## Cu₅Al in Pmmn, no. 59
DFT (r2SCAN) results
calculated VBM–CBM gap: 0.00 eV

## PbBI₅ in I-4, no. 82
hybrid DFT (HSE06) results
calculated VBM–CBM gap: 2.59 eV

## β-sodium azide
hybrid DFT (HSE06) results
calculated VBM–CBM gap: 5.30 eV

## TiCrRu₂As₂ in R3m, no. 160
hybrid DFT (HSE06) results
calculated VBM–CBM gap: 0.81 eV